Simulation summary

* TiMg4N4 in #2, (001)-oriented surface, terminated by half a layer of Mg over N, from the bulk band edges: r2SCAN CBM depth below vacuum 2.03 eV
* Pd2YbSi2 in #139, (103)-oriented surface, terminated by Pd over Si: r2SCAN perpendicular relaxation of the outermost palladium atoms away from the slab's central plane -0.24 Å